InGaZnO₄ quenched into the amorphous state at 270 K ps⁻¹, O atom (bonded to 2 Ga and 1 Zn; 2.85 Å from the defect) at interstitial H (charge +1; as a hydroxyl; nearest metals Ga at 2.4 Å, Zn at 2.6 Å, Ga at 2.6 Å, In at 2.7 Å and In at 2.7 Å)
functional: LAK on r2SCAN geometries
remark: such values missed their lab check; a learned potential made the glass
¹⁷O QCC (C_Q): 4.28 MHz